Calculated properties

At the PBEsol (partly with r²SCAN force constants) + T-matrix and Boltzmann transport level, a Pd$_\text{Si}$ center in 4H-SiC (4H polytype, hexagonal (h) Si site, charge +2, no free-carrier scattering, 1e20 defects/cm³, averaged over directions) (remark: the same calculation in r2SCAN missed its lab check on dopants that give free carriers; the defect's scattering is probably a little low; from a small supercell, whose images affect the defect strongly) shows a lattice contribution to the thermal conductivity at 200 K of 229 W/(m·K), a lattice contribution to the thermal conductivity at 400 K of 117 W/(m·K) and a lattice contribution to the thermal conductivity at 600 K of 82.2 W/(m·K).
At the PBEsol ΔSCF on r²SCAN+rVV10 geometries level, a C atom (in C3H7AlO; bonded to 3 H and C; one of 2 alike) of the adsorbed product of the step O-H* + O-AlMe(OiPr)* → (O)2Al(OiPr)* + CH4 (earlier: AlMe2(OiPr) monomer binds at O-H and loses Me as CH4) on hydroxylated m-HfO$_2$($\bar{1}$11) slab with 2.3 singly coordinated and 2.3 bridge-bonded OH groups per nm² of surface (coverage 0.76 per nm²) (remark: its lab check passed, but had no case like this; the product may have lower forms) shows a C 1s core-level binding energy (CLBE, from the surface's pre-adsorption vacuum level, aligned to one measured peak) of 289.75 eV.